We ran HSE06 at r2SCAN's lattice on a V_Y-N_O pair in cubic Y₂O₃ (charge +4, C1 symmetry) and found that its average distance between the defect N atom and 3 neighboring O atoms is 1.243 Å.